TiAu4 (space group I4/m), (110) surface, 4.6 Å film
functional: GGA-PBEsol
near-Fermi-level density of states (DOS, window half-width ≈ 0.2 eV): 0.839 states/eV per atom

CoAl3 (space group P4/mmm, tetragonal), (110) surface, 7.8 Å film
functional: LDA
remark: doubtful
near-Fermi-level density of states (DOS, window half-width ≈ 0.2 eV): 0.742 states/eV per atom